First-principles data

PBEsol on r²SCAN+rVV10 geometries run on short-circuited thin-film capacitor of (001)-oriented P4mm KNbO3 contacted by the SrO planes of two SrNbO3(001) electrodes, 17 cation-containing layers, NbO2 facing the electrodes, cubic SrNbO3 perovskite strained into registry with the film, atomically abrupt, monodomain (remark: the same calculation in r2SCAN+rVV10 missed its lab check; sensitive to the k-mesh; carriers spilled into the film in r2SCAN+rVV10, so barriers and fields reflect a pinned band edge, not the interface; rough, as the potential in the film isn't linear; includes any change in the interface's bonding) finished: change in the electron barrier on polarization switching (pointing away from the electrode minus toward it) = -0.10 eV
r²SCAN run on magnesium oxide (MgO), complex formed by a nitrogen atom occupying an oxygen lattice site and a missing oxygen atom, charge +1, atom: N with 6 Mg at 2.03 to 2.14 Å, part of the defect finished: Bader charge of N (ground state) = -2.28 e
r²SCAN ΔSCF run on bixbyite In2O3 (space group Ia-3), indium–oxygen divacancy, charge -1, on the In site with 6 O at 2.13 to 2.23 Å, atom: O with 3 In at 2.05 to 2.10 Å, 2.5 Å from the defect (remark: such values missed their lab check) finished: core-level O 1s binding-energy shift (relative to the perfect crystal) = -1.25 eV, initial-state part of the O 1s shift (relative to the perfect crystal) = -1.37 eV, final-state (screening) part of the O 1s shift (relative to the perfect crystal) = 0.12 eV
r²SCAN+rVV10 run on trisilylamine adsorbed on β-Si3N4(0001) with 6.0 NH2 and 6.0 NH per nm², coverage 0.67 per nm², intact finished: shortest nonbonded distance from adsorbate Si to surface N = 3.00 Å, largest change in Si-N bond length on adsorption = 0.022 Å, largest change in Si-H bond length on adsorption = -0.012 Å
r²SCAN+rVV10 run on Y–Si co-doped polar o-phase HfO2 (Pca2_1) with Y on 6.25% and Si on 3.12% of cation sites, compensated by vacancies on 1.56% of O sites, fully relaxed Hf29Y2SiO63 supercell, one special quasi-random structure finished: density = 9.920 g/cm³, effective polar phonon frequency = 300 cm-1
PBE0-D3(BJ)//ωB97X-D3(BJ) run on gas-phase ion-pair formation e⁻ + GaMe(nPr) → GaMe⁺ + nPr⁻ + e⁻ (remark: not checked against measurements) finished: thermochemical threshold energy at 0 K = 9.15 eV
r²SCAN+rVV10 on rescaled rev-vdW-DF2 geometries run on single boron solute atom on a substitutional site 1.2 Å below the (110) surface of copper, B relaxes off the site (remark: the same calculation in rev-vdW-DF2 missed its lab check on pure metals; a whole plane shifted sideways, so it may depend on the slab's size; reference state: a whole plane shifted sideways, so it may depend on the slab's size) finished: segregation energy (from the like site 3.7 Å deep, negative if this site is favored) = -0.49 eV
ωB97M-V/SMD//B3LYP-D4 with 12 explicit outer waters run on aqueous half-reaction [CrO3F2]²⁻ + H2O + 3 H⁺ + 3 e⁻ ⇌ [CrF2(OH)3(H2O)]²⁻ (remark: the method's mean absolute error on like measurements is 0.19 V) finished: standard reduction potential vs SHE = 1.70 V
B2GP-PLYP-D3(BJ)//ωB97X-D3(BJ) run on gas-phase dissociative electron attachment e⁻ + AlH2(iBu) → AlH2 + iBu⁻ (remark: not checked against measurements) finished: thermochemical threshold energy at 0 K = 3.27 eV
ωB97M-V//ωB97X-D3(BJ) run on gas-phase ion-pair formation e⁻ + Ru(CO)3(py) → Ru(CO)3⁻ + pyridine⁺ + e⁻, py: pyridine (remark: not checked against measurements) finished: thermochemical threshold energy at 0 K = 9.07 eV
r²SCAN+rVV10 with PBEsol's Born charges and ε∞ run on rutile TiO2 with 2 Al_Ti and 1 V_O per 8-f.u. cell, lowest arrangement found, (100) film at 0% biaxial strain, space group Cm, the ideal rutile cell's axes, single domain at 0 K and fixed strain (remark: this method missed its lab check; undoped rutile TiO2 comes out much too soft) finished: mean static permittivity = 42.0, static permittivity normal to the film = 29.3, static permittivity along a = 29.4, static permittivity along b = 29.4, static permittivity along c = 67.2
ωB97M-V/SMD//B3LYP-D4 with no outer waters and a literature proton hydration energy run on the aqueous equilibrium HS⁻ ⇌ S²⁻ + H⁺, ligand, in any protonation state: sulfide (remark: this method missed its lab check; the method's mean absolute error on like measurements is 3.0 log units) finished: pKa at 25 °C = 39.9, standard Gibbs energy of reaction at 25 °C = 227.7 kJ/mol
rev-vdW-DF2 run on CH2OH on the mixed aluminum/cobalt-terminated CoAl (110) surface (remark: this method missed its lab check) finished: formation energy (against CH4(g), H2O(g) and H2(g)) = 0.82 eV
ωB97M-V//ωB97X-D3(BJ) run on the gas-phase dissociative ionization e⁻ + HfOCl2 → HfCl2⁺ + O + 2 e⁻ (remark: not checked against measurements) finished: thermochemical threshold energy at 0 K = 14.74 eV
ωB97M-V without VV10//ωB97X-D3(BJ) run on gaseous Ir(NH2)2, name: diamidoiridium finished: dipole moment = 1.23 D
a collision-limit estimate on r²SCAN-D4//PBE0-D3(BJ) with Lindemann falloff run on gas-phase reaction WO2 → WO + O (remark: not checked against measurements; spin-orbit coupling is treated only roughly; a ground state's spin is unsure) finished: log10 of an upper bound on the rate constant in s⁻¹ (300 °C, in 100 Pa of N2) = -54.2